optB88-vdW predicts that CaZrPd2 (P4/mmm) has a density of states within about 0.2 eV of the Fermi level of 0.668 states/eV per atom. SevenNet-l3i5 (machine-learned potential) predicts that Fe2Ni3Cu (P4/mmm, No. 123) has a shear modulus (Hill average) of 63.26 GPa, a Young's modulus (Hill average) of 166.5 GPa, an elastic constant C11 of 260.6 GPa, an elastic constant C12 of 52.60 GPa, an elastic constant C13 of 131.4 GPa and an elastic constant C33 of 205.8 GPa. LDA predicts that Ba2AgP (R-3m, No. 166) has a computed smallest direct gap of 0.756 eV. HSE06 predicts that Ga2AlPAs2 (Cm, No. 8) (remark: doubtful) has a mean electron mass of 0.34 m_e.